Compound & Case & Method & Restoring force F acting on the recoiling F atom at 7.75 fs [eV/Å] & Restoring force F acting on the recoiling F atom at 16.65 fs [eV/Å] & Restoring force F acting on the recoiling F atom at 27.15 fs [eV/Å] & Restoring force F acting on the recoiling F atom at 40.65 fs [eV/Å] & Restoring force F acting on the recoiling F atom at 55.65 fs [eV/Å] \\
\hline
clean Ge(100)-p(2×2) buckled-dimer surface after addition of 1.6 HF per nm² & recoil ejection of F from the surface, kick along the outward normal to the F atom, which has 1 F-Ge bond to the surface and is outermost, 1.28 nm² cell at 0 K, one trajectory after a recoil of 5.227 eV & r²SCAN molecular dynamics & 3.08 & 2.29 & 1.28 & 0.65 & 0.38 \\